HfSn3S2Se6 (P2/m), point defect Te_S, 1 in 4 | rVV10 | ΔE_sub 0.77 eV
FrKCl2 (R-3m), (11-20) surface, 7.0 Å film | r2SCAN | computed band gap 4.48 eV